DFT results

When Fe₂CaSi₂ in I4/mmm, #139 (uniaxial ε_[100] = +2%, ε⊥ = 0) is calculated with DFT-PBEsol (remark: without LO-TO splitting), the maximum zone-center phonon frequency (no LO-TO splitting) is 413 cm⁻¹.
When MoTi₃ in P4/nmm, #129 is calculated with MACE-MPA-0 (machine-learned potential) (remark: without LO-TO splitting), the maximum zone-center phonon frequency (no LO-TO splitting) is 249 cm⁻¹.
We ran PET-OMat-S (machine-learned potential) on Ir₂CaSiGe in I4mm, #107 (+2% biaxial (100) strain at constant perpendicular cell length) (remark: without LO-TO splitting) and found that its maximum zone-center phonon frequency (no LO-TO splitting) is 360 cm⁻¹.
We ran rVV10 on GaInSe₂Te in Cm, #8 ((001) biaxial strain, ε = -1.5%) (remark: without LO-TO splitting) and found that its maximum zone-center phonon frequency (no LO-TO splitting) is 273 cm⁻¹.
When SnRh₆Mo in P4/mmm, #123 is calculated with PET-OMAD-S (machine-learned potential) (remark: without LO-TO splitting), the maximum zone-center phonon frequency (no LO-TO splitting) is 240 cm⁻¹.
We ran DFT (r2SCAN) on KFr₂AsH₂F₄ in I4/mmm, #139 (remark: without LO-TO splitting) and found that its maximum zone-center phonon frequency (no LO-TO splitting) is 1217 cm⁻¹.
We ran DFT (r2SCAN) on Mg3Zn2S3Se2 in R3m (-0.75% uniaxial strain along [1-100]) (remark: without LO-TO splitting) and found that its maximum zone-center phonon frequency (no LO-TO splitting) is 391 cm⁻¹.
When Cu₃Si₂ in C2/m, #12 is calculated with DFT (r2SCAN) (remark: without LO-TO splitting), the maximum zone-center phonon frequency (no LO-TO splitting) is 355 cm⁻¹.
We ran DFT-PBEsol on Sn₂Ag in Fm3̄m, #225 (using the CuSn₂ cell parameters) (remark: without LO-TO splitting) and found that its maximum zone-center phonon frequency (no LO-TO splitting) is 158 cm⁻¹.
When Rb₂TeBr₄ in I4/mmm, #139 is calculated with optB88-vdW (remark: without LO-TO splitting), the maximum zone-center phonon frequency (no LO-TO splitting) is 153 cm⁻¹.
We ran DFT (r2SCAN) on Y4HfZrN6 in C2/m (-3.6% biaxial strain in the (001) plane) (remark: without LO-TO splitting) and found that its maximum zone-center phonon frequency (no LO-TO splitting) is 610 cm⁻¹.
When NbFr₂SeCl₅ in I4mm, #107 (uniaxial [001] strain of -3%) is calculated with DFT-PBEsol (remark: without LO-TO splitting), the maximum zone-center phonon frequency (no LO-TO splitting) is 337 cm⁻¹.